* TaN (tantalum(III) nitride) [P-6m2], random substitution of nitrogen by hydrogen, 5.9 per 100 lattice sites, or 12% of the N sites: r2SCAN on PBEsol geometries Fermi-level DOS per atom 0.21 states/(eV atom)
* CoSi2 [Fm-3m], randomly placed P atoms on Si sites, 2.9 per 100 lattice sites, or 4% of the Si sites: GGA-PBEsol Fermi-level DOS per atom 0.30 states/(eV atom)
* Au [Fm-3m], free-standing 1.33 nm diameter [110] nanowire, 23 atoms per repeat: PBEsol + non-self-consistent spin-orbit coupling on rescaled r2SCAN geometries Fermi-level DOS per atom 0.298 states/(eV atom)
* VSi2 (vanadium disilicide) [P6222], random vacancies on the Si sublattice, 12.2 per 100 lattice sites, or 18% of the Si sites: LDA on PBEsol geometries (remark: the lattice partly rebuilt itself on relaxing; a cell changed shape, which a film might not allow) Fermi-level DOS per atom 0.62 states/(eV atom)
* Ru [P63/mmc], free-standing 0.64 nm thick (0001) film, 3 atomic layers, with 7.9 O atoms/nm² adsorbed in an ordered layer on the top face: RPBE on rescaled r2SCAN geometries density of states at the Fermi energy per conductor atom 1.07 states/(eV atom)
* Ir (iridium) [Fm-3m], self-supporting film (orientation (100), thickness 0.19 nm), 1 atomic layer: r²SCAN (remark: the relaxation wasn't fully converged; magnetic here, unlike the bulk, perhaps spuriously; functionals differ widely on its moments) Fermi-level DOS per atom 1.51 states/(eV atom)
* WSi2 (tungsten silicide) [I4/mmm], isolated [110] nanowire with a diameter of 0.95 nm, made, 24 atoms per repeat, as W8Si16: r²SCAN (remark: partly reconstructed from the ideal cut) Fermi-level DOS per atom 0.287 states/(eV atom)
* CoSi (cobalt monosilicide) [P213], isolated [111] nanowire with a diameter of 0.42 nm, made, 10 atoms per repeat, as Co5Si5: RPBE on rescaled r2SCAN geometries (remark: partly reconstructed from the ideal cut; a lower magnetic state may have been missed) Fermi-level DOS per atom 0.890 states/(eV atom)
* TaC (tantalum(IV) carbide) [Fm-3m], random substitution of carbon by nitrogen, 12.0 per 100 lattice sites, or 24% of the C sites: GGA-PBEsol Fermi-level DOS per atom 0.34 states/(eV atom)
* TiC (titanium(IV) carbide) [Fm-3m], random vacancies on the C sublattice, 2.9 per 100 lattice sites, or 6% of the C sites: LDA on PBEsol geometries Fermi-level DOS per atom 0.17 states/(eV atom)
* Os (osmium) [P63/mmc], isolated [2-1-10] nanowire with a diameter of 0.63 nm, made, 6 atoms per repeat: PBEsol on rescaled r2SCAN geometries Fermi-level DOS per atom 1.33 states/(eV atom)
* Ag [Fm-3m], free-standing 4.98 nm thick (111) film, 21 atomic layers: r²SCAN Fermi-level DOS per atom 0.265 states/(eV atom)
* Al3Ni [Pnma], chemical (antisite) disorder, long-range order parameter 0.75, where 1 is ordered and 0 random: GGA-PBEsol Fermi-level DOS per atom 0.33 states/(eV atom), per-atom energy increase over the pristine crystal 0.113 eV per atom
* Al3Hf [I4/mmm], random vacancies on the Al sublattice, D022 structure, 6.2 per 100 lattice sites, or 8% of the Al sites: GGA-PBEsol Fermi-level DOS per atom 0.46 states/(eV atom)
* IrAl [Pm-3m], free-standing 1.53 nm diameter [110] nanowire, 58 atoms per repeat, as Al29Ir29: r²SCAN (remark: magnetic here, unlike the bulk, perhaps spuriously; functionals differ widely on its moments; its moments gain little, and may vanish with more k-points) Fermi-level DOS per atom 0.474 states/(eV atom)
* HfSi2 (hafnium disilicide) [Cmcm], chemical (antisite) disorder, long-range order parameter 0.76, where 1 is ordered and 0 random: LDA on PBEsol geometries (remark: the lattice partly rebuilt itself on relaxing) Fermi-level DOS per atom 0.33 states/(eV atom), per-atom energy increase over the pristine crystal 0.227 eV per atom
* ZrSi2 (zirconium disilicide) [Cmcm], random substitution of zirconium by silicon, 2.9 per 100 lattice sites, or 9% of the Zr sites: r2SCAN on PBEsol geometries (remark: many defects may have changed form on relaxing) Fermi-level DOS per atom 0.17 states/(eV atom)
* Co [Fm-3m], free-standing 1.73 nm thick (100) film, 10 atomic layers: r2SCAN on rescaled PBEsol geometries Fermi-level DOS per atom 0.648 states/(eV atom)
* Ta2N [P-3m1], randomly placed Al atoms on Ta sites, 3.0 per 100 lattice sites, or 5% of the Ta sites: LDA on PBEsol geometries Fermi-level DOS per atom 0.38 states/(eV atom)
* CuAl2 (copper dialuminide) [I4/mcm], self-supporting film (orientation (110), thickness 0.99 nm), 9 atomic layers, both faces Al-terminated and cut 1.35 Å above the next Al layer, with 4.9 F atoms/nm² adsorbed in an ordered layer on the top face: r²SCAN density of states at the Fermi energy per conductor atom 0.323 states/(eV atom)
* Ni5Al3 [Cmmm], random substitution of nickel by aluminum, 6.2 per 100 lattice sites, or 10% of the Ni sites: LDA on PBEsol geometries Fermi-level DOS per atom 0.52 states/(eV atom)
* Cu (copper) [Fm-3m], random distribution of interstitial oxygen, 2.9 per 100 lattice sites: r2SCAN on PBEsol geometries Fermi-level DOS per atom 0.28 states/(eV atom)
* Mo (molybdenum) [Im-3m], self-supporting film (orientation (100), thickness 1.1 nm), 7 atomic layers: PBEsol on rescaled r2SCAN geometries (remark: functionals differ widely on its moments) Fermi-level DOS per atom 1.09 states/(eV atom)
* NiAl (nickel monoaluminide) [Pm-3m], chemical (antisite) disorder, long-range order parameter 0.75, where 1 is ordered and 0 random: GGA-PBEsol Fermi-level DOS per atom 0.41 states/(eV atom), per-atom energy increase over the pristine crystal 0.134 eV per atom